optPBE-vdW run on orthorhombic Cd-Li compound Cd9Li [Pmmm] (remark: doubtful: it relaxed to a cell whose proportions differ from the given one's by over 8%) finished: cell volume per atom = 22.8 A^3/atom
HSEsol run on rhombohedral Cs2LuScS4 (cesium lutetium scandium sulfide) [R-3m] finished: cell volume per atom = 26.0 A^3/atom
SevenNet-0 (machine-learned potential) run on Sr2CuF8 [C2/m] finished: cell volume per atom = 15.5 A^3/atom
GGA-PBEsol run on orthorhombic diindium selenide [Fmm2] finished: cell volume per atom = 26.5 A^3/atom
SevenNet-l3i5 (machine-learned potential) run on Ba2SrCaSe3S [C2/m], C2/m order with 50% unlike pairs finished: cell volume per atom = 32.2 A^3/atom
SevenNet-l3i5 (machine-learned potential) run on tetragonal NbRbCsCl4Br2 [I-4m2] finished: cell volume per atom = 34.0 A^3/atom
HSE06 hybrid DFT run on rhombohedral Co-Ga-Pb compound Co4Ga3Pb [R-3m] finished: cell volume per atom = 13.1 A^3/atom
PET-OMAD-S (machine-learned potential) run on Sc2Pd4ZnIn [C2] finished: cell volume per atom = 16.2 A^3/atom
GGA-PBEsol run on triclinic IrCoSb2O8 [P-1], -0.75% equibiaxial strain in (010) finished: cell volume per atom = 11.1 A^3/atom
r2SCAN meta-GGA run on monoclinic CuAuK4AsP [Cm], under an applied pressure of 3 GPa finished: cell volume per atom = 25.1 A^3/atom
GGA-PBEsol run on BeHgCuTe3 [Imm2] finished: cell volume per atom = 26.4 A^3/atom
r2SCAN meta-GGA run on Ni7Ge2Si2 [P3m1], at 3 GPa finished: cell volume per atom = 11.5 A^3/atom